First-principles data

## HfNi2Si2 (P4/nmm), neutral Ni vacancy (5-fold site), 40-atom cell, from the pure elements
HSE06 results
remark: doubtful: it includes the strain energy of another functional's geometry
defect formation enthalpy ΔHf: 2.17 eV

## AgPt3AlGa (Pmc2_1)
SevenNet-l3i5 (machine-learned potential) results
ΔEf: -0.56 eV per atom

## Pd6SnTe2 (P31m), Br substituting for Te, 1 in 12
r²SCAN-L results
DOS within ~0.4 eV of EF: 0.439 states/eV per atom

## YPdNiIn, (110) thin film, thickness: approx. 9 Å
r2SCAN results
DOS within ~0.2 eV of EF: 0.576 states/eV per atom

## D022 niobium trialuminide, point defect Fe_Al (site 2 of 2), substitution level 1/27
PBEsol+DMFT results
largest persistent d-electron local moment in the paramagnet: 2.324 μB
maximum instantaneous local moment of a d shell: 2.580 μB

## ordered TaW4.5Mo0.5 (I4/mmm), point defect V_W (q = 0) (site 1 of 4), supercell size: 24 atoms, reference: pure elements
r2SCAN results
defect formation enthalpy ΔHf: 3.85 eV

## In5AlAs4Sb2 (P3m1), point defect V_In (q = 0) (site 2 of 5), supercell size: 36 atoms, reference: pure elements
r²SCAN+D4 results
remark: doubtful: it includes the strain energy of another functional's geometry
defect formation enthalpy ΔHf: 3.76 eV

## Ag3TeSe3F (R3m)
LDA results
me*: 0.34 mₑ

## ordered In0.2Al0.8P0.8As0.2 (R3m), (11-20) face, 5.9 Å thin film
HSE06 results
calculated minimum vertical band gap: 1.146 eV

## germanium telluride (P3m1), nanosheet, thickness of 2 layers
HSE03+SOC results
calculated minimum vertical band gap: 1.752 eV

## La3RhAl3Ge2 (P31m), point defect Al_Ge (q = 0), 27-atom host supercell
r2SCAN results
DOS within ~0.4 eV of EF: 0.412 states/eV per atom

## Y3ScC2Se2 (P3m1), (11-20) face, 3.7 Å thin film
HSE06 results
calculated minimum vertical band gap: 1.884 eV